intermetallic Ta3Mo(001) surface (space group Pmma), 9.2 Å thin film; HSE06 hybrid DFT; computed energy gap 0.00 eV
Ca5Au2Sn (space group Fmmm), neutral Sn vacancy, 32-atom cell, from the pure elements; AM05 (remark: doubtful: it includes the strain energy of another functional's geometry); formation energy 2.05 eV